Simulation summary

At the r²SCAN level, CoSn₂ in Cmce, #64 shows a bulk modulus of elasticity of 73.5 GPa.
At the r²SCAN level, Al₂Te₂O₇ in C2/c, #15 shows a bulk modulus of elasticity of 43.0 GPa.
According to r²SCAN, Sb₂(SO₄)₃ in P2₁/c, #14 has a bulk modulus of elasticity of 26.5 GPa.
According to r2SCAN+rVV10, Pd₃VSe₄ in P4̄3m, #215 has a bulk modulus of elasticity of 35.8 GPa.